Hf2Pt6B (Fm-3m) / DFT-HSE06 / computed band-gap energy: 0.00 eV
V-W-Pd compound V₅W₃Pd₄ (I4mm, tetragonal), I4mm order with 33% unlike pairs / AM05 / density of states within about 0.4 eV of the Fermi energy: 0.832 states/eV per atom
Al₂Ga₂S₅Se (C2, monoclinic) / DFT-HSE06 / d_min(Se–first shell): 2.509 Å / d_max from Se to its first coordination shell: 2.565 Å
Fe7Ge (Fm-3m) / SevenNet-l3i5 (machine-learned potential) / ΔEf: -0.08 eV atom⁻¹
Hg₂Sn₂AsSb₃ (Cm, monoclinic) / SevenNet-l3i5 (machine-learned potential) / average volume per atom: 34.7 A^3/atom
Ag₅F₄I (I4/m, tetragonal), +2.25% biaxial strain in the (001) plane, other dimensions held / PET-MAD-S 1.6 (machine-learned potential) / total energy per atom referenced to zero strain: 7.547 meV atom⁻¹ / mean in-plane stress σ∥ (positive = tensile): 2.931 GPa
palladium silver selenide (PdAg₂Se) (Cmcm, orthorhombic) / DFT-r2SCAN / density: 8.979 g/cc / ⟨dNN⟩: 2.551 Å / unit-cell edge length a: 8.158 Å / lattice parameter b: 6.230 Å / c lattice constant: 5.838 Å / average of the 6 shortest interatomic distances from the Se site: 2.634 Å
cubic HfO2 (Fm-3m) / DFT (LDA) / computed band-gap energy: 3.64 eV [lab value: HfO2 (phase not stated): band gap 5.8 eV]